* UReB4 in Cmmm, Nb substituting for U, 1 in 4: HSE06 ΔE_sub 1.59 eV
* Nb6CN5 in P-6m2, hexagonal, Bi at the Nb position (Bi_Nb) (site 1 of 3), sublattice concentration 1/24: PET-OMat-S (machine-learned potential) ΔE_sub 6.10 eV
* cubic BaNbO3, Ca at the Ba position (Ca_Ba), sublattice concentration 1/8: PBEsol ΔE_sub 0.80 eV
* L12 Pt3In in Pm-3m, cubic, vanadium at the In position, sublattice concentration 1/8: PBEsol ΔE_sub -0.84 eV
* kesterite copper zinc germanium sulfide, In at the Ge position (In_Ge), sublattice concentration 1/4: r²SCAN ΔE_sub -0.35 eV
* HfZrTiPdNi3As4 in P1, triclinic, P at the As position (P_As) (5-fold site), sublattice concentration 1/12: r²SCAN ΔE_sub -0.48 eV
* Hf4ZnN3 in P63/mmc, hexagonal, Mg at the Zn position (Mg_Zn), sublattice concentration 1/6: r²SCAN ΔE_sub 0.62 eV
* SrGa4O7 in C2/c, Sn substituting for Ga (site 1 of 2), 1 in 8: PBEsol+D3(BJ) (remark: doubtful: it includes the strain energy of another functional's geometry) ΔE_sub 2.24 eV
* Mg2Cd3HgS6 in Cm, monoclinic, Bi at the S position (Bi_S) (next to 3 Cd and 1 Mg), sublattice concentration 1/18: PBEsol ΔE_sub 3.26 eV
* merenskyite (palladium ditelluride), Se at the Te position (Se_Te), sublattice concentration 1/36: LDA (remark: doubtful: it includes the strain energy of another functional's geometry) ΔE_sub 0.13 eV
* Pd3Ni4Ge4 in Imm2, orthorhombic, Sb at the Ge position (Sb_Ge) (9-fold site), sublattice concentration 1/12: PBEsol ΔE_sub 0.73 eV
* Ga6AlAs4Sb3 in P1, triclinic, Sn at the As position (Sn_As) (site 2 of 4), sublattice concentration 1/8: r2SCAN+D3(BJ)+SOC (remark: doubtful: it includes the strain energy of another functional's geometry) ΔE_sub 1.38 eV
* ordered In0.5Al0.5P in Aem2, orthorhombic, Sn at the In position (Sn_In) (site 1 of 2), sublattice concentration 1/8: r2SCAN+rVV10+SOC (remark: doubtful) ΔE_sub 1.42 eV
* LiNbO3-type ZnSnO3 in R3c, Te substituting for Zn, 1 in 8: MACE-MPA-0 (machine-learned potential) ΔE_sub 3.75 eV
* SrScAg2 in P4/mmm, Au substituting for Ag, 1 in 16: TM (remark: doubtful: it includes the strain energy of another functional's geometry) ΔE_sub -1.00 eV
* In2Ga4P5As in R3, Ge substituting for P (next to 4 Ga), 1 in 10: PBEsol+D3(BJ) (remark: doubtful: it includes the strain energy of another functional's geometry) ΔE_sub 1.21 eV